orthorhombic Mg$_{6}$Rh$_{5}$ (Immm) by r2SCAN meta-GGA -> color coordinate L* 81, a* value -1, b* 7, C* (CIELAB color) 7
orthorhombic BaAgIn$_{2}$Ge (Imm2) by r2SCAN meta-GGA -> color coordinate L* 79, a* value -1, b* 1, C* (CIELAB color) 2
SrPd2In3 (Cmcm) by r2SCAN meta-GGA -> color coordinate L* 80, a* value 2, b* 2, C* (CIELAB color) 3
hexagonal YAgGa (P$\bar{6}$2m) by r2SCAN meta-GGA -> color coordinate L* 75, a* value 1, b* -2, C* (CIELAB color) 2
rhombohedral Sr$_{2}$IrGa (R3m) by r²SCAN+rVV10 -> color coordinate L* 74, a* value -5, b* -6, C* (CIELAB color) 7
hexagonal Sc$_{2}$Ni$_{3}$Ru (P6$_{3}$/mmc) by r2SCAN meta-GGA -> color coordinate L* 82, a* value 1, b* 2, C* (CIELAB color) 2
monoclinic Ca$_{2}$Ag$_{3}$Zn (Cm) by r2SCAN meta-GGA -> color coordinate L* 89, a* value -2, b* 2, C* (CIELAB color) 2
orthorhombic ScMoGa (Imma) by r2SCAN meta-GGA -> color coordinate L* 79, a* value -2, b* 2, C* (CIELAB color) 3
Ca2Co2RhIr2B4 (Fmmm) by r2SCAN meta-GGA -> color coordinate L* 72, a* value -1, b* 5, C* (CIELAB color) 5
tetragonal La$_{4}$Rh$_{2}$Au (I$\bar{4}$2d) by r2SCAN meta-GGA -> color coordinate L* 76, a* value 4, b* 0.00, C* (CIELAB color) 4
hexagonal SrAg$_{5}$ (P6/mmm) by r2SCAN meta-GGA -> color coordinate L* 92, a* value 0.00, b* 4, C* (CIELAB color) 4
orthorhombic TaNiGe (Pnma) by r2SCAN meta-GGA -> color coordinate L* 75, a* value 1, b* 1, C* (CIELAB color) 1
monoclinic Y$_{6}$SiTe$_{3}$S$_{2}$ (C2/m) by r²SCAN+rVV10 -> color coordinate L* 62, a* value 2, b* 4, C* (CIELAB color) 5
transjordanite (Ni$_{2}$P) by r2SCAN meta-GGA -> color coordinate L* 76, a* value -1, b* 3, C* (CIELAB color) 3
monoclinic AgTiTe$_{3}$ (P2$_{1}$/m) by r²SCAN+rVV10 -> color coordinate L* 69, a* value 6, b* 8, C* (CIELAB color) 10
Zr3AlB4 (Pmmm) by r2SCAN meta-GGA -> color coordinate L* 76, a* value -1, b* 0.00, C* (CIELAB color) 1
tetragonal La$_{2}$MgPd (P4/mmm) by r2SCAN meta-GGA -> color coordinate L* 77, a* value 0.00, b* -1, C* (CIELAB color) 1
tetragonal Ag$_{2}$CuSbS$_{4}$ (I$\bar{4}$2m) by r2SCAN meta-GGA -> color coordinate L* 52, a* value 2, b* -9, C* (CIELAB color) 9
HfZrTi (P-6m2) by r2SCAN meta-GGA -> color coordinate L* 81, a* value -2, b* 2, C* (CIELAB color) 3
Ca6Au5 (Immm) by r2SCAN meta-GGA -> color coordinate L* 85, a* value 7, b* 33, C* (CIELAB color) 34
MgPtAl5 (P4/mmm) by r2SCAN meta-GGA -> color coordinate L* 89, a* value -3, b* 2, C* (CIELAB color) 3
BaRh6Si4 (P-6m2) by r2SCAN meta-GGA -> color coordinate L* 80, a* value -2, b* 6, C* (CIELAB color) 7
orthorhombic CoIr$_{3}$ (Imm2) by r2SCAN meta-GGA -> color coordinate L* 86, a* value 0.00, b* 1, C* (CIELAB color) 1
orthorhombic TiCrMn (Imma) by r2SCAN meta-GGA -> color coordinate L* 83, a* value 0.00, b* 2, C* (CIELAB color) 2
LaCu (Cmcm) by r2SCAN meta-GGA -> color coordinate L* 82, a* value -3, b* 15, C* (CIELAB color) 16
hexagonal LaFe$_{3}$Si$_{2}$ (P6$_{3}$/mmc) by r2SCAN meta-GGA -> color coordinate L* 77, a* value 2, b* 4, C* (CIELAB color) 4
monoclinic Ni$_{4}$Ge$_{3}$Si (P2$_{1}$/m) by r2SCAN meta-GGA -> color coordinate L* 79, a* value -1, b* 6, C* (CIELAB color) 6
tetragonal Zr$_{5}$SnGe$_{2}$ (I4/mcm) by r2SCAN meta-GGA -> color coordinate L* 73, a* value 0.00, b* 3, C* (CIELAB color) 3
full-Heusler Ru$_{2}$NbGa by r2SCAN meta-GGA -> color coordinate L* 79, a* value 1, b* -4, C* (CIELAB color) 4
trigonal CsKHg$_{2}$Sb$_{2}$ (P$\bar{3}$m1) by r²SCAN+rVV10 -> color coordinate L* 69, a* value -1, b* -4, C* (CIELAB color) 4
tetragonal ScHfFeCu (P4mm) by r2SCAN meta-GGA -> color coordinate L* 73, a* value -1, b* 1, C* (CIELAB color) 1
orthorhombic DyPtGe (Pnma) by r2SCAN meta-GGA -> color coordinate L* 72, a* value -1, b* 6, C* (CIELAB color) 6